Simulation summary

Within GGA-PBEsol, Ga1 Se2 Te2 Y1 Zn1 (space group C2, No. 5) is found to have an incompressibility of 35 GPa.
Within vdW-DF2, Ga2 Pt2 Sc1 Sr1 (space group P-3m1, No. 164) is found to have an incompressibility of 69 GPa.